Mn2H (P-3m1, No. 164) by PBE → net spin moment 0.00 Bohr magnetons per atom